Computed values

Task: estimate the DFT (PBEsol) result for Ti₃MoRu₂ (space group Cmmm).
Answer: bulk modulus B 216 GPa

Q: What does HISS give for Ta₃Ir₄Cu (space group Pmmm)?
A: The bulk modulus B is 302 GPa.

Q: What does BEEF-vdW give for Mg3P2 (space group P-3m1)?
A: The bulk modulus B is 61 GPa.

Task: estimate the PET-OMat-S (machine-learned potential) result for ZrInSb₂ (space group Amm2).
Answer: bulk modulus B 68 GPa

Q: What does DFT (PBEsol) give for MgYNO (space group P4/mmm)?
A: The bulk modulus B is 157 GPa.

Task: estimate the DFT (PBEsol) result for 4H-SiC (at p = 5 GPa).
Answer: bulk modulus B 242 GPa
Measurements on SiC (4H, P63mc) at ambient pressure find a bulk modulus of 220 GPa (300 K).

Task: estimate the PET-MAD-S 1.6 (machine-learned potential) result for PbLaS₂F (space group P4/nmm) (remark: doubtful: the cell is unstable against strain in DFT).
Answer: bulk modulus B 55 GPa

Q: What does PET-MAD-S 1.6 (machine-learned potential) give for CaLa2Zn (space group P4mm)?
A: The bulk modulus B is 25 GPa.

Q: What does DFT (PBEsol) give for Ru₄RhAl (space group P6̄m2)?
A: The bulk modulus B is 285 GPa.

Task: estimate the MACE-MPA-0 (machine-learned potential) result for Cu₂Ir (space group Cmcm).
Answer: bulk modulus B 177 GPa

Q: What does DFT (r2SCAN) give for ScAsSe₃ (space group P2₁/m)?
A: The bulk modulus B is 40 GPa.

Task: estimate the hybrid DFT (HSE06) result for ZrGa2Ge (space group P4/mmm).
Answer: bulk modulus B 104 GPa

Task: estimate the DFT (PBEsol) result for CsRbGaInO₄ (space group P2/m).
Answer: bulk modulus B 101 GPa

Task: estimate the DFT (PBEsol) result for In₃P₂As (space group Imm2).
Answer: bulk modulus B 63 GPa

Task: estimate the DFT (PBEsol) result for SnPbSi₂O₈ (space group P2/m).
Answer: bulk modulus B 221 GPa

Q: What does PET-MAD-S 1.6 (machine-learned potential) give for Cu₂CdSnS₂Se₂ (space group Fmm2)?
A: The bulk modulus B is 63 GPa.